1. 1T-HfS2 (No. 164), uniaxially strained by +2.4% along [1-100]: M05 computed VBM–CBM gap 2.78 eV [lab value: unstrained HfS2 (P-3m1): band gap = 1.96 eV (indirect)]
2. Li3TaSe4 (No. 215): PET-OMat-S (machine-learned potential) (remark: without LO-TO splitting) highest optical phonon frequency at Γ 371 1/cm
3. CuAl7 (No. 47): DFT-LDA atomic volume 15.2 Å^3/atom
4. Cu2ZnSnSe4 (No. 121): PET-MAD-S 1.6 (machine-learned potential) isotropic average of the lattice thermal conductivity tensor at 300 K 5.952 W/m-K, basal-plane (⊥ c) lattice thermal conductivity at T = 300 K 6.139 W/m-K, c-axis component of the lattice thermal conductivity tensor at 300 K 5.577 W/m-K, orientation-averaged phonon thermal conductivity at 300 K for isotopically pure material 6.020 W/m-K [lab value: thermal conductivity = 3.2 W/(m K) (stannite, 298 K)]